{"formula": "trigonal In₂Zr₈C₃N₃", "sg": "P3̄m1, trigonal", "case": "neutral Zr vacancy (V_Zr) (next to 6 N), 48-atom cell", "xc": "PBEsol", "DOS within ~0.4 eV of E_F [states/eV per atom]": 0.319}